Compound, Symmetry, System, Functional, Remark, Result
Mn2Fe4CoNi5, Pmm2, -0.5% uniaxial strain along [010], DFT (PBEsol), -, density of states N(E) averaged over approximately E_F ± 0.4 eV 1.147 states/eV per atom; spin polarisation of the electronic states near the Fermi level 10.73 %; highest spin magnetic moment among all atomic sites 2.533 Bohr magnetons; strain energy E_s 0.178 meV per atom; σ_uniaxial (tensile > 0) -1.214 GPa
Nb3Co2Mo2, R-3m, -, PET-OMat-S (machine-learned potential), -, bulk modulus B_0 174 GPa
Zr2CrTi2Mn, "Cmcm, #63", -, hybrid DFT (HSE06), doubtful: it relaxed to a cell whose proportions differ from the given one's by over 8%, volume per atom 16.8 Å³/atom
Pd5SnPb, "P4/mmm, #123", -, SCAN, -, theoretical E_gap 0.00 eV
C2Cl4N3P, "Cmcm, #63", -, TPSSh, -, theoretical smallest direct gap 4.544 eV
Pd2PtFe5, "Cmmm, #65", -, DFT (r2SCAN), -, volume per atom 13.5 Å³/atom
ScPtCoCu, Pmmm, -, PBEsol+SOC, -, theoretical E_gap 0.00 eV
WAl2, P6422, at 6 GPa, PET-MAD-S 1.6 (machine-learned potential), -, volume per atom 14.6 Å³/atom
TiTe3, P4/mmm, +1% biaxial strain in the (110) plane, DFT (PBEsol), -, density of states N(E) averaged over approximately E_F ± 0.2 eV 0.974 states/eV per atom; average band velocity magnitude at E_F 4.308 10⁵ m/s; spin polarisation of the electronic states near the Fermi level 64.14 %; highest spin magnetic moment among all atomic sites 1.504 Bohr magnetons; strain energy E_s 2.407 meV per atom; average in-plane stress (tensile positive) 1.462 GPa
Hf2N2Se, Immm, -, DFT (PBEsol), -, bulk modulus B_0 137 GPa
C14H12N2O4, "P-1, #2", at 3 gigapascals, r2SCAN+D3(BJ), doubtful, average electron effective mass 3.97 m0
HgCd3S2Se2, R3m, -, PET-OMat-S (machine-learned potential), -, bulk modulus B_0 48 GPa